According to PBEsol, a (110)-oriented surface of HfTaW₂Si₂ in No. 42 (6.5 Å film) has an electronic density of states near the Fermi level (within about 0.2 eV) of 0.682 states/eV per atom.
According to r²SCAN, a (112̄0)-oriented surface of BaPdP in No. 187 (8.3 Å film) has an electronic density of states near the Fermi level (within about 0.2 eV) of 0.607 states/eV per atom.
At the PBEsol level, a (101̄0)-oriented surface of Sc₄AgIn₂Ga in No. 166 (7.0 Å film) shows an electronic density of states near the Fermi level (within about 0.2 eV) of 0.927 states/eV per atom.
At the vdW-DF-cx level, a (110)-oriented surface of HfTe₄ in No. 124 (18.4 Å film) shows an electronic density of states near the Fermi level (within about 0.2 eV) of 0.233 states/eV per atom.
At the optB88-vdW level, a (101̄1)-oriented surface of aluminum diboride in No. 191 (18.3 Å film) shows an electronic density of states near the Fermi level (within about 0.2 eV) of 0.096 states/eV per atom.
At the vdW-DF3-opt1 level, SrAuZn3 in I4mm shows an electronic density of states near the Fermi level (within about 0.2 eV) of 0.513 states/eV per atom.
At the LDA level, hcp gold shows an electronic density of states near the Fermi level (within about 0.2 eV) of 0.297 states/eV per atom and a mean Fermi speed of 12.75 10⁵ m/s.
At the MGGAC level, a (010) film of La2SnSe (about 12 Å thick (on the ordered crystal's own axes), with Y for the outermost La) shows an electronic density of states near the Fermi level (within about 0.2 eV) of 0.445 states/eV per atom.